Crystal, Symmetry, Case, Method, Result
Pd8Cu, #139, -, GFN1-xTB (tight binding), C44 34.23 GPa; ν_VRH 0.422; isotropic aggregate V_P 3.967 km s⁻¹; polycrystalline transverse sound velocity 1.458 km s⁻¹; θ_D from elastic constants 197.7 K
Hf5Mo4, P-3m1, -, PET-OMat-S (machine-learned potential), C44 38.37 GPa; ν_VRH 0.380; isotropic aggregate V_P 3.854 km s⁻¹; polycrystalline transverse sound velocity 1.698 km s⁻¹; θ_D from elastic constants 214.0 K
MnWC2, #194, -, SevenNet-0 (machine-learned potential), C44 108.6 GPa; ν_VRH 0.352; isotropic aggregate V_P 6.307 km s⁻¹; polycrystalline transverse sound velocity 3.016 km s⁻¹; θ_D from elastic constants 471.4 K
Ta3Pd2, #139, -, PET-OMAD-S (machine-learned potential), C44 82.49 GPa; ν_VRH 0.367
MgSnZn4O6, #143, -, SevenNet-l3i5 (machine-learned potential), C44 27.90 GPa; ν_VRH 0.350; isotropic aggregate V_P 5.187 km s⁻¹; polycrystalline transverse sound velocity 2.489 km s⁻¹; θ_D from elastic constants 349.9 K
Rh3Mg2In, #123, -, SevenNet-0 (machine-learned potential), C44 65.93 GPa; ν_VRH 0.348; isotropic aggregate V_P 4.962 km s⁻¹; polycrystalline transverse sound velocity 2.393 km s⁻¹; θ_D from elastic constants 319.1 K
InTiTe2, P4/mmm, -, SevenNet-0 (machine-learned potential), C44 8.84 GPa; ν_VRH 0.369
LaPbBi2, #123, -, r2SCAN meta-GGA, C44 29.56 GPa; ν_VRH 0.379; isotropic aggregate V_P 2.641 km s⁻¹; polycrystalline transverse sound velocity 1.165 km s⁻¹; θ_D from elastic constants 124.3 K
BaHgZn2, R3m, -, PET-MAD-S 1.6 (machine-learned potential), C44 14.91 GPa; ν_VRH 0.323; isotropic aggregate V_P 2.903 km s⁻¹; polycrystalline transverse sound velocity 1.486 km s⁻¹; θ_D from elastic constants 165.8 K
MgLi2SiS4, #121, -, PET-OMat-S (machine-learned potential), C44 23.75 GPa; ν_VRH 0.297; isotropic aggregate V_P 6.030 km s⁻¹; polycrystalline transverse sound velocity 3.239 km s⁻¹; θ_D from elastic constants 394.6 K
InSb5Te9, #156, -, r2SCAN+D3(BJ), C44 8.50 GPa; ν_VRH 0.310
VIr3, #221, under 2 GPa, DFT (PBEsol), C44 294.2 GPa; ν_VRH 0.228; isotropic aggregate V_P 6.012 km s⁻¹; polycrystalline transverse sound velocity 3.571 km s⁻¹; θ_D from elastic constants 493.1 K
WPd4, #87, -, SevenNet-l3i5 (machine-learned potential), C44 72.31 GPa; ν_VRH 0.374; isotropic aggregate V_P 4.532 km s⁻¹; polycrystalline transverse sound velocity 2.030 km s⁻¹; θ_D from elastic constants 275.3 K
Ta8N, #136, -, PET-OMat-S (machine-learned potential), C44 74.59 GPa; ν_VRH 0.351; isotropic aggregate V_P 4.325 km s⁻¹; polycrystalline transverse sound velocity 2.073 km s⁻¹; θ_D from elastic constants 270.8 K
Ru2CoAl4, #166, -, MACE-MPA-0 (machine-learned potential), C44 46.36 GPa; ν_VRH 0.322; isotropic aggregate V_P 6.335 km s⁻¹; polycrystalline transverse sound velocity 3.245 km s⁻¹; θ_D from elastic constants 445.1 K
KIrSe2, #166, -, MACE-MPA-0 (machine-learned potential), C44 23.52 GPa; ν_VRH 0.287; isotropic aggregate V_P 3.853 km s⁻¹; polycrystalline transverse sound velocity 2.105 km s⁻¹; θ_D from elastic constants 244.2 K
SrZrNi2Sb2, #160, -, SevenNet-0 (machine-learned potential), C44 24.22 GPa; ν_VRH 0.327; isotropic aggregate V_P 3.896 km s⁻¹; polycrystalline transverse sound velocity 1.976 km s⁻¹; θ_D from elastic constants 230.8 K
Ni7Ag, #225, -, DFT (PBEsol), C44 129.5 GPa; maximum site-projected spin moment 0.641 Bohr magnetons; ν_VRH 0.314; isotropic aggregate V_P 5.825 km s⁻¹; polycrystalline transverse sound velocity 3.035 km s⁻¹; θ_D from elastic constants 452.2 K
Mg3S2Se, #160, -, PET-OMat-S (machine-learned potential), C44 15.51 GPa; ν_VRH 0.346; isotropic aggregate V_P 5.468 km s⁻¹; polycrystalline transverse sound velocity 2.654 km s⁻¹; θ_D from elastic constants 306.4 K
L12 Ni3Pt, -, -, r2SCAN meta-GGA, C44 110.0 GPa; maximum site-projected spin moment 0.825 Bohr magnetons; ν_VRH 0.319; isotropic aggregate V_P 5.206 km s⁻¹; polycrystalline transverse sound velocity 2.686 km s⁻¹; θ_D from elastic constants 392.2 K
Ag5Cu3, #107, -, PET-OMAD-S (machine-learned potential), C44 56.74 GPa; ν_VRH 0.358; isotropic aggregate V_P 4.171 km s⁻¹; polycrystalline transverse sound velocity 1.964 km s⁻¹; θ_D from elastic constants 268.7 K
Sc4TaTiCo6, I4/mmm, -, SevenNet-0 (machine-learned potential), C44 28.88 GPa; ν_VRH 0.401; isotropic aggregate V_P 4.991 km s⁻¹; polycrystalline transverse sound velocity 2.031 km s⁻¹; θ_D from elastic constants 278.8 K
Ti3MoGe2, #164, -, PET-OMat-S (machine-learned potential), C44 37.03 GPa; ν_VRH 0.344; isotropic aggregate V_P 5.726 km s⁻¹; polycrystalline transverse sound velocity 2.790 km s⁻¹; θ_D from elastic constants 374.1 K
Zn2SiSe4, #122, -, SevenNet-0 (machine-learned potential), C44 16.83 GPa; ν_VRH 0.320; isotropic aggregate V_P 3.309 km s⁻¹; polycrystalline transverse sound velocity 1.701 km s⁻¹; θ_D from elastic constants 195.7 K